tetragonal Ru4Zn3Sn (space group I4/mmm) by DFT-HSE06 (remark: without LO-TO splitting) => maximum zone-center phonon frequency (no LO-TO splitting) 238 1/cm
cubic CaGeBr6 (space group Fm-3m) by DFT-r2SCAN => calculated energy gap 0.28 eV
tetragonal ZrNbCoSi2 (space group I-4m2) by DFT-PBEsol => ΔEf -0.52 eV/atom
rhombohedral Y2MnZrS6 (space group R3), +0.8% biaxial strain parallel to (10-10) by DFT-PBEsol => magnetic moment per atom 0.50 Bohr magnetons per atom
orthorhombic Zr2CoNi3Ge3 (space group Amm2), +2% biaxial strain parallel to (001) by optB88-vdW => electronic density of states near the Fermi level (within about 0.2 eV) 0.746 states/eV per atom
ZrTeS2 (space group Pm) by r2SCAN+D3(BJ) => a-axis lattice constant 5.482 Å, b-axis length 3.758 Å, cell length c 9.408 Å, mass per unit volume 4.888 g/cm^3, mean nearest-neighbour distance 2.478 Å, cell angle beta (conventional cell) 97.33 °
orthorhombic K4Cu2AsSb (space group Amm2), under uniaxial strain of -2% in the [100] direction by DFT-PBEsol => electron band mass 0.36 m0
TiCoAgAl (space group I-4m2) by r2SCAN-L => electronic density of states near the Fermi level (within about 0.2 eV) 0.938 states/eV per atom, Fermi-surface average of vF 2.238 10⁵ m/s
monoclinic Sr2Ni6Sn (space group C2/m) by DFT-PBEsol => average volume per atom 16.3 Å³ per atom
trigonal BaSrHg2P2 (space group P-3m1) by MS-PBEl => average volume per atom 27.6 Å³ per atom
monoclinic Sn5GeSi4 (space group Cm) by DFT-PBEsol => ΔEf 0.12 eV/atom
tetragonal LiBSe2 (space group I-42d) by G0W0+BSE => optical reflectance for 589 nm light 19.12 %, refractive index at 589 nm 2.554
triclinic Y4V3GaO12 (space group P-1) by MACE-MPA-0 (machine-learned potential) => average volume per atom 11.7 Å³ per atom
rhombohedral PbZnSe2 (space group R-3m), at 1.5 gigapascals by PET-OMat-S (machine-learned potential) => average volume per atom 23.7 Å³ per atom
trigonal HfTi5C4 (space group P3m1), at 12 gigapascals by r2SCAN+SOC => electronic density of states near the Fermi level (within about 0.2 eV) 0.292 states/eV per atom
orthorhombic Hf2NbSn (space group Cmcm) by DFT-r2SCAN => average volume per atom 20.5 Å³ per atom
tetragonal SnPtS4 (space group P-4m2), under uniaxial strain of +1% in the [001] direction by r2SCANh => calculated energy gap 2.24 eV
Y2Mo2O7 pyrochlore, under uniaxial strain of -0.8% in the [001] direction by DFT-r2SCAN => magnetic moment per atom 0.36 Bohr magnetons per atom
tetragonal Ag3TlGa2S6 (space group I-4) by PET-OMAD-S (machine-learned potential) => lowest ω_opt(Γ) (< 0 if imaginary) 31.26 1/cm
rhombohedral NaBe4Bi3 (space group R-3m) by DFT-r2SCAN => electronic density of states near the Fermi level (within about 0.2 eV) 0.110 states/eV per atom
orthorhombic Ba2In2O5 (space group Ima2), under uniaxial strain of -2% in the [010] direction by DFT-r2SCAN => E_strain 2.278 meV atom⁻¹, uniaxial stress (tension positive) -2.007 GPa
Mn2Sb3 (space group R-3c) by PET-OMat-S (machine-learned potential) => average volume per atom 21.0 Å³ per atom
monoclinic In3AsS3 (space group Cm), -2.25% biaxial strain parallel to (010) by DFT-PBEsol => average volume per atom 26.3 Å³ per atom
rhombohedral Cs4CdAs2 (space group R-3m) by DFT-PBEsol (remark: without LO-TO splitting) => maximum zone-center phonon frequency (no LO-TO splitting) 253 1/cm